DFT results

With r²SCAN with half a core hole, we obtain for an O atom (neighbours Ga at 1.89 Å (which has 5 O), Ga at 1.89 Å (5 O), Zn at 1.98 Å (4 O)) in non-crystalline In–Ga–Zn oxide with [In]:[Ga]:[Zn] = 1:2:1 (undefected host, quenched structure no. 8, broadening width 1 eV, energies corrected to reproduce the experimental peak in ZnO) (remark: not checked against measurements; a learned potential made the glass) a σ_peak (O K-edge absorption, 1st of 2 peaks) of 1.29 Mb and an O K-edge absorption cross section at the 2nd of 2 peaks of 0.88 Mb.

With r²SCAN with a full core hole, we obtain for an O atom (neighbours Zn at 1.96 Å (which has 4 O), Zn at 1.97 Å (4 O), Zn at 2.07 Å (4 O), In at 2.21 Å (6 O)) in amorphous In-Zn-O with In:Zn = 1:2 (undefected host, quenched structure no. 5, broadening width 1 eV, energies corrected to reproduce the experimental peak in ZnO) (remark: not checked against measurements; a learned potential made the glass) a σ_peak (O K-edge absorption, 1st of 3 peaks) of 0.97 Mb, an O K-edge absorption cross section at the 2nd of 3 peaks of 0.87 Mb and an O K-edge NEXAFS cross section at the 3rd of 3 maxima of 0.36 Mb.

Calculations on an O atom (neighbours Ga at 1.83 Å (which has 4 O), Zn at 1.88 Å (3 O), Zn at 1.95 Å (4 O)) in amorphous Ga-Zn-O with Ga:Zn = 1:1 (undefected host, quenched structure no. 3, broadening width 1 eV, energies corrected to reproduce the experimental peak in ZnO) with r²SCAN with half a core hole (remark: not checked against measurements; a learned potential made the glass) yield a peak photoabsorption cross section in the single-peaked O K-edge spectrum of 1.05 Mb.

Calculations on an O atom (neighbours Ga at 1.85 Å (which has 4 O), Ga at 1.95 Å (4 O), In at 2.19 Å (6 O), Zn at 2.29 Å (4 O)) in non-crystalline In–Ga–Zn oxide with [In]:[Ga]:[Zn] = 2:1:1 (undefected host, quenched structure no. 8, broadening width 1 eV, energies corrected to reproduce the experimental peak in ZnO) with r²SCAN with half a core hole (remark: not checked against measurements; a learned potential made the glass) yield a σ_peak (O K-edge absorption, 1st of 2 peaks) of 1.37 Mb and an O K-edge absorption cross section at the 2nd of 2 peaks of 1.01 Mb.

Calculations on an O atom (neighbours Ga at 1.95 Å (which has 5 O), In at 2.08 Å (5 O), In at 2.09 Å (6 O), Ga at 2.27 Å (5 O)) in amorphous In-Ga-O with In:Ga = 1:5 (undefected host, quenched structure no. 1, broadening width 1 eV, energies corrected to reproduce the experimental peak in ZnO) with r²SCAN with half a core hole (remark: not checked against measurements; a learned potential made the glass) yield a σ_peak (O K-edge absorption, 1st of 3 peaks) of 0.97 Mb, an O K-edge absorption cross section at the 2nd of 3 peaks of 1.00 Mb and an O K-edge NEXAFS cross section at the 3rd of 3 maxima of 0.80 Mb.

With LAK with a full core hole on r²SCAN geometries, we obtain for an O atom (neighbours In at 2.10 Å (which has 6 O), In at 2.11 Å (6 O), In at 2.23 Å (6 O), In at 2.32 Å (6 O)) in amorphous form of In2O3 (undefected host, quenched structure no. 5, broadening width 1 eV, energies corrected to reproduce the experimental peak in ZnO) (remark: not checked against measurements; a learned potential made the glass) a σ_peak (O K-edge absorption, 1st of 2 peaks) of 0.87 Mb and an O K-edge absorption cross section at the 2nd of 2 peaks of 0.94 Mb.

With LAK with a full core hole on r²SCAN geometries, we obtain for an O atom (neighbours In at 2.13 Å (which has 5 O), In at 2.16 Å (6 O), In at 2.21 Å (6 O), In at 2.35 Å (5 O)) in amorphous In-Ga-Zn oxide (In:Ga:Zn = 3:2:1) (defect-free, quenched sample 4, 1 eV broadening, energy scale calibrated to ZnO's measured peak) (remark: not checked against measurements; a learned potential made the glass) a σ_peak (O K-edge absorption, 1st of 4 peaks) of 1.15 Mb, an O K-edge absorption cross section at the 2nd of 4 peaks of 0.70 Mb, an O K-edge NEXAFS cross section at the 3rd of 4 maxima of 0.68 Mb and an oxygen K-edge X-ray absorption cross section at peak 4 of 4 of 0.36 Mb.

Calculations on an O atom (neighbours Ga at 1.87 Å (which has 4 O), Ga at 1.91 Å (6 O), In at 2.02 Å (4 O)) in non-crystalline In–Ga–Zn oxide with [In]:[Ga]:[Zn] = 1:4:1 (undefected host, quenched structure no. 6, broadening width 1 eV, energies corrected to reproduce the experimental peak in ZnO) with r²SCAN with a full core hole (remark: not checked against measurements; a learned potential made the glass) yield a σ_peak (O K-edge absorption, 1st of 5 peaks) of 0.86 Mb, an O K-edge absorption cross section at the 2nd of 5 peaks of 0.82 Mb, an O K-edge NEXAFS cross section at the 3rd of 5 maxima of 0.82 Mb, an oxygen K-edge X-ray absorption cross section at peak 4 of 5 of 0.63 Mb and an oxygen K-edge X-ray absorption cross section at peak 5 of 5 of 0.55 Mb.

With r²SCAN with half a core hole, we obtain for an O atom (neighbours Ga at 1.88 Å (which has 5 O), In at 2.03 Å (4 O), In at 2.28 Å (6 O), In at 2.31 Å (6 O); 3.87 Å from the defect) at an O vacancy (charge +2; the missing O was bonded to 2 In and 1 Ga; nearest metals Ga at 2.0 Å, In at 2.0 Å, In at 2.5 Å, In at 3.4 Å and In at 3.4 Å) in amorphous In-Ga-O with In:Ga = 2:1 (1 eV broadening applied, energy calibrant: measured ZnO peak) (remark: not checked against measurements; a learned potential made the glass) a σ_peak (O K-edge absorption, 1st of 3 peaks) of 0.82 Mb, an O K-edge absorption cross section at the 2nd of 3 peaks of 1.09 Mb and an O K-edge NEXAFS cross section at the 3rd of 3 maxima of 0.86 Mb.

With LAK with a full core hole on r²SCAN geometries, we obtain for an O atom (neighbours Ga at 1.83 Å (which has 4 O), Ga at 1.89 Å (4 O), In at 2.25 Å (6 O)) in non-crystalline In–Ga–Zn oxide with [In]:[Ga]:[Zn] = 1:3:6 (undefected host, quenched structure no. 5, broadening width 1 eV, energies corrected to reproduce the experimental peak in ZnO) (remark: not checked against measurements; a learned potential made the glass) a σ_peak (O K-edge absorption, 1st of 2 peaks) of 1.20 Mb and an O K-edge absorption cross section at the 2nd of 2 peaks of 0.36 Mb.

With r²SCAN with a full core hole, we obtain for an O atom (neighbours Ga at 1.86 Å (which has 4 O), Ga at 1.89 Å (5 O), In at 2.10 Å (5 O); 2.72 Å from the defect) at an O vacancy (charge 0; the missing O was bonded to 2 Ga; nearest metals Ga at 1.6 Å, Ga at 1.7 Å, Ga at 2.6 Å, In at 3.3 Å and In at 3.5 Å) in amorphous In-Ga-O with In:Ga = 1:2 (1 eV broadening applied, energy calibrant: measured ZnO peak) (remark: not checked against measurements; a learned potential made the glass) a σ_peak (O K-edge absorption, 1st of 3 peaks) of 1.24 Mb, an O K-edge absorption cross section at the 2nd of 3 peaks of 0.68 Mb and an O K-edge NEXAFS cross section at the 3rd of 3 maxima of 0.44 Mb.

Calculations on an O atom (neighbours Zn at 1.98 Å (which has 4 O), Zn at 2.10 Å (4 O), In at 2.20 Å (6 O), In at 2.31 Å (5 O)) in amorphous In-Zn oxide (In:Zn = 1:1) (defect-free, quenched sample 5, 1 eV broadening, energy scale calibrated to ZnO's measured peak) with LAK with a full core hole on r²SCAN geometries (remark: not checked against measurements; a learned potential made the glass) yield a σ_peak (O K-edge absorption, 1st of 3 peaks) of 1.13 Mb, an O K-edge absorption cross section at the 2nd of 3 peaks of 0.68 Mb and an O K-edge NEXAFS cross section at the 3rd of 3 maxima of 0.41 Mb.

With r²SCAN with a full core hole, we obtain for an O atom (neighbours Zn at 1.92 Å (which has 4 O), Zn at 1.93 Å (4 O), Zn at 1.95 Å (4 O), Zn at 1.99 Å (4 O)) in amorphous In-Zn-O with In:Zn = 2:1 (undefected host, quenched structure no. 3, broadening width 1 eV, energies corrected to reproduce the experimental peak in ZnO) (remark: not checked against measurements; a learned potential made the glass) a peak photoabsorption cross section in the single-peaked O K-edge spectrum of 1.50 Mb.

With r²SCAN with half a core hole, we obtain for an O atom (neighbours In at 2.05 Å (which has 5 O), In at 2.08 Å (5 O), In at 2.09 Å (5 O)) in amorphous In-Zn oxide (In:Zn = 5:1) (defect-free, quenched sample 4, 1 eV broadening, energy scale calibrated to ZnO's measured peak) (remark: not checked against measurements; a learned potential made the glass) a σ_peak (O K-edge absorption, 1st of 3 peaks) of 0.95 Mb, an O K-edge absorption cross section at the 2nd of 3 peaks of 1.13 Mb and an O K-edge NEXAFS cross section at the 3rd of 3 maxima of 0.41 Mb.

With r²SCAN with a full core hole, we obtain for an O atom (neighbours Ga at 1.83 Å (which has 4 O), Zn at 1.91 Å (4 O), In at 2.08 Å (5 O)) in non-crystalline In–Ga–Zn oxide with [In]:[Ga]:[Zn] = 2:1:3 (undefected host, quenched structure no. 3, broadening width 1 eV, energies corrected to reproduce the experimental peak in ZnO) (remark: not checked against measurements; a learned potential made the glass) a σ_peak (O K-edge absorption, 1st of 3 peaks) of 1.18 Mb, an O K-edge absorption cross section at the 2nd of 3 peaks of 0.87 Mb and an O K-edge NEXAFS cross section at the 3rd of 3 maxima of 0.43 Mb.

With r²SCAN with half a core hole, we obtain for an O atom (neighbours Ga at 1.83 Å (which has 4 O), Ga at 1.84 Å (4 O), Zn at 2.06 Å (4 O)) in non-crystalline In–Ga–Zn oxide with [In]:[Ga]:[Zn] = 2:3:1 (undefected host, quenched structure no. 1, broadening width 1 eV, energies corrected to reproduce the experimental peak in ZnO) (remark: not checked against measurements; a learned potential made the glass) a σ_peak (O K-edge absorption, 1st of 2 peaks) of 1.18 Mb and an O K-edge absorption cross section at the 2nd of 2 peaks of 1.50 Mb.